DFT results

PBEsol ΔSCF on r2SCAN+rVV10 geometries gives a surface Rh atom (bonded to 9 Rh, and to N of the adsorbate; 0.1 Å above the adsorbate-free surface's top heavy atom) beside intact adsorbed MeNH2 on pristine rhodium (111) substrate (surface coverage 1.01 nm⁻²) (remark: its lab check passed, but had no case like this) a core-level Rh 3d5/2 binding energy (from the Fermi level, calibrated to one measured line) of 307.16 eV and a core-level Rh 3d5/2 binding-energy shift (relative to the substrate's own line) of -0.06 eV.